First-principles data

C14H12Br2CoO6 (No. 15); r2SCAN+rVV10; mean Bader atomic volume of cobalt 9.0 Å3; mean Bader atomic volume of hydrogen 5.0 Å3; mean Bader atomic volume of carbon 9.9 Å3; mean Bader atomic volume of oxygen 14.7 Å3; mean Bader atomic volume of bromine 37.2 Å3